Simulation summary

Interstitial C in MgZr4N5 in I4/m was studied in r²SCAN, where its E_bind (single C interstitial) equals -3.78 eV, its excess volume of the cell with one added C atom over the pristine cell equals 10.6 Å^3 and its total magnetic moment of the cell with one extra C atom relative to the pristine cell equals 0.00 μ_B.

Within r²SCAN, C_i in Zr4AlN2 (zirconium aluminum nitride) in #63 is found to have an E_bind (single C interstitial) of 0.02 eV, an excess volume of the cell with one added C atom over the pristine cell of 4.9 Å^3 and a total magnetic moment of the cell with one extra C atom relative to the pristine cell of 0.00 μ_B.

Within r²SCAN, C_i in Hf3ZnN (hafnium zinc nitride) in #63 is found to have an E_bind (single C interstitial) of 0.06 eV, an excess volume of the cell with one added C atom over the pristine cell of 6.3 Å^3 and a total magnetic moment of the cell with one extra C atom relative to the pristine cell of 0.00 μ_B.

Interstitial C in SrAg9Ga2 in I41/amd was studied in r²SCAN, where its E_bind (single C interstitial) equals -2.75 eV, its excess volume of the cell with one added C atom over the pristine cell equals 5.3 Å^3 and its total magnetic moment of the cell with one extra C atom relative to the pristine cell equals 0.00 μ_B.

C_i in orthorhombic Lu2Mo3O12 was studied in r²SCAN, where its E_bind (single C interstitial) equals -3.60 eV, its excess volume of the cell with one added C atom over the pristine cell equals -1.9 Å^3 and its total magnetic moment of the cell with one extra C atom relative to the pristine cell equals 2 μ_B.

C_i in Hf2TaC2 (hafnium tantalum carbide) in #15 was studied in r²SCAN, where its E_bind (single C interstitial) equals 2.16 eV, its excess volume of the cell with one added C atom over the pristine cell equals -0.2 Å^3 and its total magnetic moment of the cell with one extra C atom relative to the pristine cell equals 0.00 μ_B.

Interstitial C in Gd3Y5O12 in P1 was studied in r²SCAN (remark: with one O atom pushed out of its site), where its E_bind (single C interstitial) equals -4.91 eV and its excess volume of the cell with one added C atom over the pristine cell equals 8.7 Å^3.

C_i in Zr2TiC2 (zirconium titanium carbide) in #12 was studied in r²SCAN, where its E_bind (single C interstitial) equals 1.71 eV, its excess volume of the cell with one added C atom over the pristine cell equals 2.3 Å^3 and its total magnetic moment of the cell with one extra C atom relative to the pristine cell equals 0.00 μ_B.

C_i in intermetallic Pd4Ag in #166 was studied in r²SCAN, where its E_bind (single C interstitial) equals -0.34 eV, its excess volume of the cell with one added C atom over the pristine cell equals 8.2 Å^3 and its total magnetic moment of the cell with one extra C atom relative to the pristine cell equals -3.63 μ_B.

C_i in SbSc5Te5 in #12 was studied in r2SCAN+rVV10, where its E_bind (single C interstitial) equals -2.13 eV, its excess volume of the cell with one added C atom over the pristine cell equals 22.8 Å^3 and its total magnetic moment of the cell with one extra C atom relative to the pristine cell equals 0.00 μ_B.

Within r²SCAN, interstitial C in HfTiC2 in R-3m is found to have an E_bind (single C interstitial) of -2.58 eV, an excess volume of the cell with one added C atom over the pristine cell of 9.1 Å^3 and a total magnetic moment of the cell with one extra C atom relative to the pristine cell of 0.00 μ_B.

Within PBEsol, C_i in Pd6B (palladium boride) in #15 is found to have an E_bind (single C interstitial) of -0.93 eV, an excess volume of the cell with one added C atom over the pristine cell of 7.7 Å^3 and a total magnetic moment of the cell with one extra C atom relative to the pristine cell of 0.00 μ_B.

Within r²SCAN, interstitial C in Zr3Pd12Hg in P4/mmm is found to have an E_bind (single C interstitial) of -2.08 eV, an excess volume of the cell with one added C atom over the pristine cell of 7.8 Å^3 and a total magnetic moment of the cell with one extra C atom relative to the pristine cell of 0.00 μ_B.

Interstitial C in Ca2SnO4 in Pbam was studied in r²SCAN, where its E_bind (single C interstitial) equals -4.78 eV, its excess volume of the cell with one added C atom over the pristine cell equals 18.4 Å^3 and its total magnetic moment of the cell with one extra C atom relative to the pristine cell equals 0.00 μ_B.